Calculated properties

bcc Mo, Zr(Mo) center by r2SCAN (remark: the same calculation in PBEsol missed its lab check) → isotropic principal value of the elastic dipole (positive if it expands the crystal) 8.1 eV
β-SiC, Ru(i) center, in the lowest form on its migration path by PBEsol (remark: a rival form or path lies close; not checked against measurements) → isotropic principal value of the elastic dipole (positive if it expands the crystal) (charge +2, Fermi level at the valence band top) 17.6 eV
B2 RuAl (Pm-3m, cubic), Cd(Ru) center by PBEsol (remark: not checked against measurements) → isotropic principal value of the elastic dipole (positive if it expands the crystal) 8.3 eV
diamond cubic Si (Fd-3m), interstitial K, in the lowest form on its migration path by PBEsol (remark: the same calculation in r2SCAN missed its lab check) → isotropic principal value of the elastic dipole (positive if it expands the crystal) (charge +1, Fermi level at the valence band top) 15.1 eV
L12 Al3Sc, Zr(Sc) center by RPBE (remark: not checked against measurements) → isotropic principal value of the elastic dipole (positive if it expands the crystal) -0.3 eV
B2 NiAl (Pm-3m), vacancy of Ni by RPBE (remark: not checked against measurements) → isotropic principal value of the elastic dipole (positive if it expands the crystal) -3.3 eV
rock-salt TiN (Fm-3m), interstitial He, in the lowest form on its migration path by r2SCAN (remark: not checked against measurements) → isotropic principal value of the elastic dipole (positive if it expands the crystal) 10.8 eV
C (Fd-3m, cubic), Na(C) center, in its lowest form at each charge by r2SCAN (remark: the spin is unsure) → isotropic principal value of the elastic dipole (positive if it expands the crystal) (charge +1, Fermi level at the valence band top) 29.9 eV
Ag (Fm-3m), Re on Ag's site by RPBE (remark: the same calculation in PBEsol missed its lab check) → isotropic principal value of the elastic dipole (positive if it expands the crystal) -2.0 eV
periclase (MgO), Co(Mg) center, in its lowest form at each charge by DD-r2SCAN (remark: the supercell may bias an open shell's anisotropy; not checked against measurements) → isotropic principal value of the elastic dipole (positive if it expands the crystal) (charge -1, Fermi level at the valence band top) 4.1 eV
rock-salt ZrN (Fm-3m), F on N's site by RPBE (remark: not checked against measurements) → isotropic principal value of the elastic dipole (positive if it expands the crystal) 7.5 eV
α-Ge, Sb(Ge) center, in its lowest form at each charge by r2SCAN → isotropic principal value of the elastic dipole (positive if it expands the crystal) (charge +1, Fermi level at the valence band top) 5.9 eV
rock-salt TiC (Fm-3m, cubic), B(C) center by r2SCAN (remark: not checked against measurements) → isotropic principal value of the elastic dipole (positive if it expands the crystal) 3.9 eV
Ni (Fm-3m), interstitial N, in the lowest form on its migration path by RPBE (remark: this method missed its lab check) → isotropic principal value of the elastic dipole (positive if it expands the crystal) 8.9 eV
zinc-blende GaAs (F-43m), interstitial Ge, in the lowest form on its migration path by HSE06 (remark: the same calculation in r2SCAN missed its lab check) → isotropic principal value of the elastic dipole (positive if it expands the crystal) (charge +2, Fermi level at the valence band top) 10.2 eV
Pt (Fm-3m, cubic), C(i) center, in the lowest form on its migration path by PBEsol (remark: this method missed its lab check) → isotropic principal value of the elastic dipole (positive if it expands the crystal) 19.7 eV
Au (Fm-3m, cubic), Cu(Au) center by PBEsol (remark: this method missed its lab check) → isotropic principal value of the elastic dipole (positive if it expands the crystal) -5.2 eV
fluorite-type CoSi2 (Fm-3m, cubic), Rh(Co) center by PBEsol (remark: not checked against measurements) → isotropic principal value of the elastic dipole (positive if it expands the crystal) 8.2 eV